Computed values

Within DFT (PBEsol), rhodium aluminide (space group Pm-3m, #221) (in tension along [100], other stresses relaxed) is found to have a true tensile stress (at 15% tensile strain) of 16.6 GPa, a true tensile stress (at 17.5% tensile strain) of 19.2 GPa, a true tensile stress (at 20% tensile strain) of 21.4 GPa, a true tensile stress (at 22.5% tensile strain) of 23.2 GPa and a true tensile stress (at 25% tensile strain) of 25.2 GPa.